Computed values

[r²SCAN+rVV10] W(110) (clean), band of the rock of CH2 bonded to C and Ru (mixed with the rock of CH3 bonded to C; twist of CH2 bonded to C and Ru; the lower in wavenumber of 2 such; one mode per cell) at the reacting site after the step Ru(dmbd)(CO)3 → Ru(dmbd)(CO)2* + CO* (dmbd = 2,3-dimethylbutadiene), slab model with a cell area of 1.1 nm² (remark: the product may have lower forms): proportion of the band due to the named motion = 52 %
[rev-vdW-DF2] bare monoclinic ZrO2(001) substrate, ordered monolayer of the sulfonic acid C4H10O3S (R-SO3H → RSO3* + H*, R = butyl, H* on a surface anion), surface density 3.73 molecules per nm², 1 in each cell (remark: this kind of calculation missed its lab check; such changes were mostly too negative; the surface may rebuild to a lower form): vacuum level shift ΔE_vac on coating, excluding band bending = -0.88 eV
[PBEsol] amorphous InGaZnO4 with 6.9 OH per nm², band of the Si-H stretch of SiH3 bonded to O (the 3rd highest in wavenumber of 3 such; one mode per cell) at the reacting site before the step O-SiH3* + H2O → O-SiH2(OH)* + H2 (earlier: SiH3(NiPr2) binds at O-H and loses NiPr2 as HNiPr2), 1.2 nm² cell (remark: not checked against measurements; one small patch, and a learned potential made the glass; rough, from few k-points): integrated IR absorption intensity per cell, summed over both in-plane polarisations = 460 km/mol
[HSE06 on r²SCAN geometries] amorphous indium gallium oxide with an atomic In:Ga ratio of 1:5, O atom (bonded to 3 Ga; 3.06 Å from the defect) at an O vacancy (charge 0; the missing O was bonded to 1 In and 2 Ga; nearest metals Ga at 1.5 Å, In at 1.8 Å, Ga at 2.3 Å, Ga at 3.2 Å and Ga at 3.4 Å) (remark: such values missed their lab check; a learned potential made the glass): oxygen-17 quadrupolar coupling C_Q = 5.55 MHz
[r²SCAN+rVV10//rev-vdW-DF2] the reaction WO2Cl2* → WOCl2* + O* on Si-terminated tetragonal WSi2(112) precovered with 4.0 N(CH3)2 per nm², 1.24 nm² cell (remark: the same calculation in rev-vdW-DF2 missed its lab check on clean surfaces' barriers; the surface itself rearranges; the layer rearranges into a higher form than its reference, and a lower one may exist; any barrier to entering the layer is left out): apparent activation barrier, referenced to the gas-phase reactant = -0.92 eV
[HSE06 on r²SCAN+rVV10 geometries] HfO2 + 6.25 at.% Al + 3.12 at.% W (cation basis), orthorhombic Pbca, antipolar, fully relaxed Hf29Al2WO64 supercell, one special quasi-random structure (remark: not checked against measurements): shift of the highest occupied level from its position in the polar Pca2_1 phase, using anion alignment = -0.10 eV, ΔEC relative to the polar Pca21 phase (aligned at the anions) = -0.05 eV
[RPBE] C diffusion along the Σ7 (0001) twist grain boundary in hcp Ru (remark: the same calculation in r2SCAN missed its lab check): E_seg relative to the most stable bulk Ru site (negative = bound) = -1.21 eV
[G0W0@ωB97X-D3(BJ)//ωB97X-D3(BJ)] gaseous SiF2(OEt), name: ethoxodifluorosilicon (remark: not checked against measurements): vertical ionization energy from occupied level 13 (counted from the HOMO, degenerate levels as one) = 17.1 eV, vertical ionization energy from occupied level 14 (counted from the HOMO, degenerate levels as one) = 17.6 eV, vertical ionization energy from occupied level 15 (counted from the HOMO, degenerate levels as one) = 17.7 eV, vertical ionization energy from occupied level 16 (counted from the HOMO, degenerate levels as one) = 17.8 eV, vertical ionization energy from occupied level 17 (counted from the HOMO, degenerate levels as one) = 19.4 eV, vertical ionization energy from occupied level 18 (counted from the HOMO, degenerate levels as one) = 21.3 eV
[r²SCAN+rVV10] bare Si0.5Ge0.5(100), with buckled dimers (p(2×2)), N atom (in C9H17HfN2; bonded to 2 C and Hf; one of 2 alike) of reacted HfCp(NMe2)3 (split into C9H17HfN2 (on Ge) and C2H6N (on Si)), coverage 0.82 per nm² (remark: one random arrangement of the alloy; other products may be lower): shortest N–C bond length = 1.44 Å, longest N–C bond length = 1.45 Å, r(N-Hf) = 2.03 Å, height along the surface normal, measured from the adsorbate-free slab's topmost heavy atom = 3.5 Å
[r2SCAN] metallic silver (Ag) (Fm-3m), self-supporting film (orientation (111), thickness 0.71 nm), slab of 3 atomic layers, ordered N adlayer (6.9 atoms/nm²) on the top surface (remark: this method missed its lab check on elements' work functions; magnetic here, unlike the bulk, perhaps spuriously; the adsorbed layer is unstable against desorbing as molecules): average work function of the top and bottom surfaces = 5.27 eV
[HSE06] germanium (Ge), Fe_i defect, at the measured lattice, charge +1, spin 3/2, about C3v symmetry, nucleus: Ge with 4 Ge at 2.43 to 2.44 Å, 4.99 Å from the atom with the most spin (remark: the isotropic part lacks core polarization): ⁷³Ge principal hyperfine coupling constant of smallest magnitude = -1.96 MHz, ⁷³Ge hyperfine principal value A2 (ordered by magnitude) = -1.96 MHz, principal component of A(⁷³Ge) with the largest absolute value = -2.94 MHz
[r2SCAN] gallium mononitride (GaN), In_Ga–Sn_Ga, charge state +1 (remark: such values missed their lab check): initial-state N 1s core-level binding energy shift relative to the pristine crystal for an atom 1.3 Å from the defect center = 0.67 eV, initial-state N 1s core-level binding energy shift relative to the pristine crystal for an atom 2.2 Å from the defect center = 0.88 eV, initial-state chemical shift of the N 1s binding energy with respect to the defect-free host, averaged over 2 atoms located 2.6 Å from the center of the defect = 0.25 eV, initial-state chemical shift of the N 1s binding energy with respect to the defect-free host, averaged over 2 atoms located 3.2 Å from the center of the defect = 0.78 eV, initial-state N 1s core-level binding energy shift relative to the pristine crystal for an atom 3.6 Å from the defect center = 0.21 eV, initial-state N 1s core-level binding energy shift relative to the pristine crystal for an atom 4.6 Å from the defect center = 0.52 eV
[LAK with a full core hole on r²SCAN geometries] amorphous In-Ga-Zn oxide (In:Ga:Zn = 1:1:4), O atom (neighbours Zn at 1.92 Å (which has 4 O), Zn at 2.04 Å (4 O), Ga at 2.08 Å (4 O), In at 2.12 Å (5 O); 2.49 Å from the defect) at an O vacancy (charge 0; the missing O was bonded to 2 Ga and 2 Zn; nearest metals Ga at 1.5 Å, Ga at 1.6 Å, Zn at 2.5 Å, Zn at 2.8 Å and Zn at 3.3 Å), 1 eV broadening, energy scale calibrated to ZnO's measured peak (remark: such values missed their lab check; a learned potential made the glass; includes a lasting rearrangement of the glass): O K-edge XANES onset energy at σ = 0.25 Mb = 531.38 eV, absorption-weighted mean photon energy ⟨E⟩ at the O K edge from 528 to 548 eV = 538.57 eV, O K-edge NEXAFS peak position (1st of 2) = 533.9 eV, energy position of oxygen K-edge XANES peak 2 of 2 = 538.8 eV
[ωB97M-V/C-PCM//B3LYP-D4] B-O bond-breaking reaction in wet etching of borosilicate glass (modeled as a B(OH)F-OSi(OH)3 cluster) by aqueous H2F3⁻, with 3 extra explicit water molecules and 1 M etchant, via an associative route (remark: this method missed its lab check; no saddle was found, so a constrained structure stands in for it): ΔG_TS2 (B-O breaking + 2 H transfers, T = 25 °C, relative to the free reactants) = 22.4 kJ mol⁻¹
[RPBE//rev-vdW-DF2] formation of Rh(CO)2* and CH2CHCH2* from Rh(CH2CHCH2)(CO)2* on rhodium (111) precovered with CO at an areal density of 7.9 × 10¹⁴ cm⁻², periodic surface cell of 1.01 square nanometres (remark: the barrier may be too high, as the path starts above the reactants' lowest state; the layer rearranges into a higher form than its reference, and a lower one may exist; a lower path may have been missed): apparent activation barrier, referenced to the gas-phase reactant = 1.86 eV
[r²SCAN+rVV10] β-PbF2(111), reaction Pb(CO)* + 2 F* → Pb vacancy + PbF2(CO)(g) at a top Pb atom (originally bonded to 7 F), 1.35 nm² cell (remark: not checked against measurements; a state may be metastable; the vacancy's form may be peculiar to r2SCAN+rVV10): energy required for desorption of the etch product = 1.53 eV